DFT results

| compound | space group | case | functional | remark | result |
|---|---|---|---|---|---|
| tetragonal magnesia | No. 136 | neutral vacancy on the magnesium sublattice, 32-atom supercell | PBEsol | - | net spin magnetic moment per cell 2 Bohr magnetons; maximum atom-resolved spin moment 0.357 Bohr magnetons |
| rhombohedral KNbO3 | R3m | Ir substituting for Nb, 1 in 9 | PBEsol | - | net spin magnetic moment per cell 2 Bohr magnetons |
| trigonal HfS2Se2Zr | No. 156 | indium dopant on a hafnium site, 25% In-doped, under +2.4% (0001) epitaxial strain | r²SCAN+D3(BJ)-ATM | doubtful | net spin magnetic moment per cell 0.312 Bohr magnetons; maximum atom-resolved spin moment 0.055 Bohr magnetons |
| Al5BN6 | R3 | Pb substituting for Al (site 3 of 3), 1 in 20 | PBEsol | - | net spin magnetic moment per cell 0.924 Bohr magnetons; maximum atom-resolved spin moment 0.140 Bohr magnetons |
| trigonal Cd4Se3Te | No. 156 | antimony dopant on a cadmium site (site 2 of 4), on 1 of 16 sublattice sites | r2SCAN | doubtful: the moment doesn't fit the electron count, so bands are partly filled on this k-mesh | net spin magnetic moment per cell 0.784 Bohr magnetons; maximum atom-resolved spin moment 0.221 Bohr magnetons |
| tetragonal yttrium vanadate | No. 141 | neutral vacancy on the vanadium sublattice, 36-atom supercell | LAK | - | net spin magnetic moment per cell 1 Bohr magnetons; maximum atom-resolved spin moment 0.397 Bohr magnetons |
| diamond (carbon) | - | neutral carbon vacancy, 32-atom supercell | PBE | - | net spin magnetic moment per cell 2 Bohr magnetons; maximum atom-resolved spin moment 0.202 Bohr magnetons |
| trigonal copper indium gallium oxide (Cu2InGaO4) | No. 164 | mercury dopant on an indium site, on 1 of 4 sublattice sites | PBEsol | - | net spin magnetic moment per cell 0.988 Bohr magnetons; maximum atom-resolved spin moment 0.081 Bohr magnetons |